With r2SCAN meta-GGA, we obtain for TiTa2Ir3 (Cmmm) an average interband contribution to Im(ε) in the 800–2500 nm range of 27.

Calculations on monoclinic Ge2S3Sc6Te (C2/m) with r2SCAN meta-GGA yield an average interband contribution to Im(ε) in the 800–2500 nm range of 12.

With r2SCAN meta-GGA, we obtain for rhombohedral NP3Se4Y8 (R-3m) an average interband contribution to Im(ε) in the 800–2500 nm range of 9.3.

Calculations on tetragonal CrMoV2 (P4/mmm) with r2SCAN meta-GGA yield an average interband contribution to Im(ε) in the 800–2500 nm range of 39.

With r2SCAN meta-GGA, we obtain for orthorhombic MgRhZr (Pnma) an average interband contribution to Im(ε) in the 800–2500 nm range of 47.

Calculations on monoclinic PtSnTe4 (P2/m) with r2SCAN+rVV10 yield an average interband contribution to Im(ε) in the 800–2500 nm range of 29.

With r2SCAN meta-GGA, we obtain for tetragonal Pt5Rh4Zn (P4/mmm) an average interband contribution to Im(ε) in the 800–2500 nm range of 81.

Calculations on monoclinic Ga4Mg2Y (C2/c) with r2SCAN meta-GGA yield an average interband contribution to Im(ε) in the 800–2500 nm range of 38.

With r2SCAN meta-GGA, we obtain for hexagonal BEuNi4 (P6/mmm) an average interband contribution to Im(ε) in the 800–2500 nm range of 43.

Calculations on tetragonal AlCo2GaRh4 (P4/mmm) with r2SCAN meta-GGA yield an average interband contribution to Im(ε) in the 800–2500 nm range of 26.

Calculations on orthorhombic As3HfZr2 (Immm) with r2SCAN meta-GGA yield an average interband contribution to Im(ε) in the 800–2500 nm range of 18.

Calculations on orthorhombic In3Se (Imm2) with r2SCAN+rVV10 yield an average interband contribution to Im(ε) in the 800–2500 nm range of 24.

Calculations on dhcp iron monohydride (P63/mmc) with r2SCAN meta-GGA yield an average interband contribution to Im(ε) in the 800–2500 nm range of 24.

Calculations on Sc4ZrRu5 (P4/mmm) with r2SCAN meta-GGA yield an average interband contribution to Im(ε) in the 800–2500 nm range of 11.

With r2SCAN meta-GGA, we obtain for Ba2InGa3Al4 (P-4m2) an average interband contribution to Im(ε) in the 800–2500 nm range of 26.

With r2SCAN meta-GGA, we obtain for trigonal Cu2Ge2LaMg (P-3m1) an average interband contribution to Im(ε) in the 800–2500 nm range of 19.

With r2SCAN meta-GGA, we obtain for HfMnRu2 (P4/mmm) an average interband contribution to Im(ε) in the 800–2500 nm range of 32.

Calculations on tetragonal Hf2Mg (I4/mmm) with r2SCAN meta-GGA yield an average interband contribution to Im(ε) in the 800–2500 nm range of 35.

With r2SCAN meta-GGA, we obtain for orthorhombic Ag3Ga2Sc2 (Cmmm) an average interband contribution to Im(ε) in the 800–2500 nm range of 31.

With r2SCAN meta-GGA, we obtain for orthorhombic Ga5Ir3La2 (Ibam) an average interband contribution to Im(ε) in the 800–2500 nm range of 31.

With r2SCAN meta-GGA, we obtain for La2Cu3ZnGe4 (P-4m2) an average interband contribution to Im(ε) in the 800–2500 nm range of 30.

With r2SCAN meta-GGA, we obtain for orthorhombic In4IrRhY2 (Amm2) an average interband contribution to Im(ε) in the 800–2500 nm range of 28.

Calculations on Mg2RhTe (Cmcm) with r2SCAN meta-GGA yield an average interband contribution to Im(ε) in the 800–2500 nm range of 5.6.

Calculations on Chevrel phase InMo6S8 with r2SCAN meta-GGA yield an average interband contribution to Im(ε) in the 800–2500 nm range of 14.

With r2SCAN meta-GGA, we obtain for orthorhombic Ag2AlAu4 (Cmmm) an average interband contribution to Im(ε) in the 800–2500 nm range of 45.

Calculations on tetragonal MgNi3Ti2 (P4/mmm) with r2SCAN meta-GGA yield an average interband contribution to Im(ε) in the 800–2500 nm range of 30.

Calculations on BaSrGa2Ge2 (P63/mmc) with r2SCAN meta-GGA yield an average interband contribution to Im(ε) in the 800–2500 nm range of 9.6.

With r2SCAN meta-GGA, we obtain for tetragonal Ga5Ta2 (P4/mbm) an average interband contribution to Im(ε) in the 800–2500 nm range of 39.

Calculations on monoclinic Ni3PdSi4 (P21/m) with r2SCAN meta-GGA yield an average interband contribution to Im(ε) in the 800–2500 nm range of 17.

Calculations on rhombohedral Pt2Te3 (R-3c) with r2SCAN+rVV10 yield an average interband contribution to Im(ε) in the 800–2500 nm range of 39.

With r2SCAN meta-GGA, we obtain for tetragonal Cd4HgLi5 (P4/mmm) an average interband contribution to Im(ε) in the 800–2500 nm range of 23.

Calculations on monoclinic C3Mo2ScZr (Cm) with r2SCAN meta-GGA yield an average interband contribution to Im(ε) in the 800–2500 nm range of 29.